| Formula | Symmetry | Theory | Remark | Result |
|---|---|---|---|---|
| rhombohedral TlNaO2 | R3m, rhombohedral | PBEsol | - | volume per atom 13.9 Å^3/atom |
| BaSrMo2O8 | Pm | r2SCAN+rVV10 | doubtful: it includes the strain energy of another functional's geometry | E_form -2.74 eV per atom |
| Ti3ZnGa3Ge2 | P-62m | HSE06 | - | computed VBM–CBM gap 0.00 eV |
| tetragonal Cd2OTe | I-42d, tetragonal | PBEsol | - | near-Fermi-level density of states (DOS, window half-width ≈ 0.2 eV) 0.134 states/eV per atom |